Simulation summary

When SmRu2 in P6_3/mmc, hexagonal is calculated with r²SCAN, the highest phonon frequency is 234 cm-1, the mean phonon frequency is 126 cm-1, the Debye temperature of the mean phonon frequency is 241 K, the widest phonon gap is 0 cm-1, the zero point energy is 23.4 meV/atom and the isochoric specific heat at 298 K is 0.205 J/(g K). We ran r²SCAN+rVV10 on CH5ClNO3PZn in P2_1/c, monoclinic and found that its highest phonon frequency is 3395 cm-1, its highest longitudinal phonon frequency at gamma is 3395 cm-1, its mean phonon frequency is 972 cm-1, its Debye temperature of the mean phonon frequency is 1864 K, its widest phonon gap is 1392 cm-1 and its zero point energy is 180.7 meV/atom.